First-principles data

Task: estimate the HSE result for a random alloy of Y1.8Sc0.2Si2O7 [C2/m].
Answer: calculated energy band gap 6.61 eV

Q: What does HSE give for a disordered solid solution of NiCoGeO4 [Fd-3m]?
A: The calculated energy band gap is 3.40 eV.

Task: estimate the HSE result for a disordered solid solution of (Ni0.25Fe0.75)2GeO4 [Fd-3m].
Answer: calculated energy band gap 2.04 eV

Q: What does HSE give for a random alloy of YCr0.75P0.25O4 [I4122]?
A: The calculated energy band gap is 2.10 eV.

Task: estimate the HSE result for a disordered solid solution of Cu2SiSe2.688S0.312 [Cc].
Answer: calculated energy band gap 1.49 eV

Q: What does HSE give for a disordered solid solution of (Y0.979Sb0.021)2O3 [Ia-3] (remark: The cell didn't keep the structure that is given, since the atoms of one kind of site moved 0.13 Å together, so its values are those of a distorted form)?
A: The calculated energy band gap is 3.97 eV.

Task: estimate the r²SCAN result for AgZn2InS4 [I-42m].
Answer: calculated energy band gap 1.52 eV
In experiments on Ag0.5In0.5ZnS2 (alloy), the optical gap is 1.95 eV (solid solution of ZnS and AgInS2).

Task: estimate the r²SCAN result for Sr2Cu3O5 [Immm].
Answer: calculated energy band gap 0.49 eV